intermetallic Mn2TiSn (space group P4/mmm, tetragonal) / r²SCAN / energy of formation -0.19 eV/atom
intermetallic HfAgIn (space group Cmcm, orthorhombic) / r²SCAN / energy of formation -0.12 eV/atom
potassium silver manganese chloride (K2AgMnCl5) (space group Cmc2_1, orthorhombic) / r2SCAN+U+rVV10 / energy of formation -1.67 eV/atom
KTh2V3O12 (space group C2/c) / r²SCAN / energy of formation -3.12 eV/atom
strontium lead gallium oxide (SrPbGa4O8) (space group Imm2, orthorhombic) / r²SCAN / energy of formation -2.13 eV/atom
Cu2O4Se-II / r2SCAN+U / energy of formation -0.87 eV/atom
intermetallic CaAu5 (space group F-43m, cubic) / r²SCAN / energy of formation -0.44 eV/atom
sodium mercury indium chloride (Na2HgIn2Cl6) (space group C2/m, monoclinic) / r2SCAN+rVV10 / energy of formation -1.42 eV/atom
Ti2V2Rh (space group I4/mmm) / r²SCAN / energy of formation -0.41 eV/atom
intermetallic Ta5Mo2 (space group P-1, triclinic) / r²SCAN / energy of formation -0.07 eV/atom
Sc4GaCSb (space group Cmcm) / r²SCAN / energy of formation -0.86 eV/atom
nickel palladium silicide (NiPdSi2) (space group Pmc2_1, orthorhombic) / r²SCAN / energy of formation -0.48 eV/atom
Sr2B5O9(OH)·H2O (space group P1) / r²SCAN / energy of formation -2.51 eV/atom
Zr2PdAl2 (space group P4/mbm) / r²SCAN / energy of formation -0.67 eV/atom
intermetallic Y4CoRh3 (space group P4/mmm, tetragonal) / r²SCAN / energy of formation -0.68 eV/atom
intermetallic SrCaLa2Co (space group P4/mmm, tetragonal) / r²SCAN / energy of formation 0.05 eV/atom